Crystal  Space group  Case  Functional  Ionization potential [eV]  observed
wurtzite InSb  -  (11-20) facet, 9.4 Å thick layer  PBE+D3  4.70  InSb (F-43m): ionisation energy 4.9 eV
quartz (SiO2)  No. 154  (0001) facet, 7.3 Å thick layer  DFT-PBEsol  8.49  SiO2 (amorphous): ionisation energy 9.4 eV
Ga4AsSb3  Cm  (010) surface, 10.6 Å film  DFT-PBEsol  4.60  -
ordered Ge0.5Si0.5O2  No. 109  (110) facet, 6.5 Å thick layer  DFT (LDA)  8.77  -